Computed values

formula & space group & system & method & result \\
\hline
ordered Hf0.5Zr0.5N (10-10) surface & R-3m, No. 166 & film 3.7 angstroms in thickness & DFT-PBEsol & avg. NN distance r_NN 2.127 Å; z_max − z_min of the slab's atomic positions 3.843 Å; shortest interatomic distance 2.004 Å \\
KCl & - & (110) film, about 9 Å thick & DFT-PBEsol & electron affinity 1.39 eV \\
SnGe2Se2Te & P3m1 & - & PET-OMAD-S (machine-learned potential) & ΔE_f -0.25 eV/atom \\
ordered Sc0.5Ga0.5N (11-20) surface & R-3m, No. 166 & film 6.2 angstroms in thickness & DFT-PBEsol & electron affinity 3.01 eV \\